Crystal, System, Functional, Remark, Vibrational frequency in the harmonic approximation [cm^-1], Harmonic wavenumber with deuterium substituted for hydrogen [cm^-1]
(101)-oriented alpha-cristobalite SiO2 with 4.9 Q3 Si-OH surface sites per nm², "band of the Si-O stretch of O bonded to Ru and Si (one mode per cell) at the reacting site before the step O-Ru(C5H5)* + H2O + H2O → O-Ru(OH)* + CpH + H2O (earlier: RuCp2 binds at O-H and loses Cp as CpH), cell covering 1.6 square nanometres", r2SCAN+rVV10, such values missed their lab check in r2SCAN+rVV10, 1016, 1014